H8Hf2SnZr (space group R-3m, No. 166), 2 + 2 superlattice
functional: PET-MAD-S 1.6 (machine-learned potential)
formation energy: -0.25 eV per atom

Hf2Ti2CN (space group P2), 2 + 2 superlattice
functional: PBEsol
formation energy: -1.02 eV per atom

Cu2InS2Se2Tl (space group P-4, No. 81), 2 + 2 superlattice
functional: PET-OMat-S (machine-learned potential)
formation energy: -0.35 eV per atom

ordered Ga0.5Al0.5Sb (space group R3m, No. 160)
functional: PBE
formation energy: -0.17 eV per atom

AsPTa (space group P4/mmm, No. 123), 1 + 1 superlattice
functional: PET-OMAD-S (machine-learned potential)
formation energy: -0.45 eV per atom

Ti2NiCu (space group P4/nmm)
functional: PBEsol
remark: doubtful: it includes the strain energy of another functional's geometry
formation energy: -0.22 eV per atom

CdCu2K2MnS4 (space group P-4m2, No. 115), 1 + 1 superlattice
functional: MACE-MPA-0 (machine-learned potential)
formation energy: -0.69 eV per atom

MgZnSn2O6 (space group Pm), 2 + 2 superlattice
functional: PBEsol
formation energy: -1.75 eV per atom

bulk Janus 3R-MoSSe
functional: PBE+D3(BJ)
formation energy: -0.84 eV per atom

ClFZr (space group P6_3/mmc, No. 194)
functional: SevenNet-l3i5 (machine-learned potential)
formation energy: -1.85 eV per atom

Al2As2GaSb2Ti (space group Pmm2, No. 25), 4 + 4 superlattice
functional: rVV10
formation energy: -0.17 eV per atom

CeCuSn (space group P6_3/mmc, No. 194)
functional: SevenNet-0 (machine-learned potential)
formation energy: -0.48 eV per atom

ordered PdSi0.5Ge0.5 (space group Pmc2_1, No. 26), 1 + 1 superlattice
functional: PBEsol
formation energy: -0.55 eV per atom

SSeTeZn3 (space group Cm, No. 8)
functional: revPBE
remark: doubtful: it includes the strain energy of another functional's geometry
formation energy: -0.62 eV per atom

O6SSeSr2 (space group Pm, No. 6), 1 + 1 superlattice
functional: PBEsol
formation energy: -2.12 eV per atom

ordered SnS0.5Se0.5 (space group P4/mmm, No. 123)
functional: SevenNet-l3i5 (machine-learned potential)
formation energy: -0.41 eV per atom

BiGeSbTe4, two-dimensional structure
functional: r2SCAN+rVV10
remark: doubtful: it includes the strain energy of another functional's geometry
formation energy: -0.09 eV per atom

HLaO2 (space group P2_1/m, No. 11)
functional: r2SCAN
formation energy: -2.83 eV per atom

ordered AgAl0.5Ga0.5Te2 (space group P3m1, No. 156), 1 + 1 superlattice
functional: LDA
formation energy: -0.14 eV per atom

AlGaIn2N6Sc2 (space group Cm, No. 8), 1 + 1 superlattice
functional: PBEsol
remark: doubtful: it includes the strain energy of another functional's geometry
formation energy: -0.93 eV per atom

ordered HgSe0.5Te0.25S0.25 (space group P3m1, No. 156), 2 + 2 superlattice
functional: MACE-MPA-0 (machine-learned potential)
formation energy: -0.17 eV per atom

CHfNTi (space group P3m1, No. 156)
functional: PET-OMat-S (machine-learned potential)
formation energy: -1.19 eV per atom

BiScSe2Te, two-dimensional structure
functional: rev-vdW-DF2
remark: doubtful: it includes the strain energy of another functional's geometry
formation energy: -0.82 eV per atom

NbS2, two-dimensional structure
functional: PET-OMat-S (machine-learned potential)
remark: doubtful: it includes the strain energy of another functional's geometry
formation energy: -1.02 eV per atom